Computed values

LAK on r²SCAN geometries predicts that a Ga atom (bonded to 5 O; 2.07 Å from the defect) at an O vacancy holding two H (charge 0; as two H on metals; the missing O was bonded to 3 Ga; nearest metals Ga at 1.6 Å, Ga at 2.1 Å, Ga at 2.8 Å, Ga at 2.9 Å and Zn at 3.3 Å) in amorphous phase of InGaZnO4 (3 K/ps quench) (remark: such values missed their lab check; a learned potential made the glass; includes a lasting rearrangement of the glass) has a ⁷¹Ga quadrupole coupling constant (C_Q) of 21.8 MHz.